Formula	Space group	System	Functional	Result
Al<sub>5</sub>Cu	P2/m, No. 10	-	PET-OMat-S (machine-learned potential)	G<sub>H</sub> 28.96 GPa; aggregate Young's modulus Y (VRH) 78.17 GPa; Poisson's ratio (Voigt–Reuss–Hill average) 0.350; polycrystalline longitudinal sound velocity 5.932 km s⁻¹; transverse sound velocity v<sub>t</sub> of the polycrystalline aggregate 2.852 km s⁻¹; Debye temperature Θ<sub>D</sub> from the average sound velocity 383.5 K
ordered Cd<sub>0.4</sub>Hg<sub>0.4</sub>Zn<sub>0.2</sub>S	R3m, No. 160	biaxially strained by +1.5% in the (0001) plane	GGA-PBEsol	energy relative to the unstrained structure 3.257 meV atom⁻¹; average in-plane stress (tensile positive) 1.454 GPa
BiNO2F6	Cmmm	at 1.5 GPa	PBEsol+D3(BJ)	volume 12.9 Å3/atom
H<sub>2</sub>Sb<sub>2</sub>ZrO<sub>6</sub>	P-3m1, No. 164	-	HSE06+D3	D<sub>calc</sub> 4.072 g/cm³; mean nearest-neighbour distance 1.812 angstrom; lattice parameter a 5.972 angstrom; average Sb-site bond length (4 nearest neighbors) 1.812 angstrom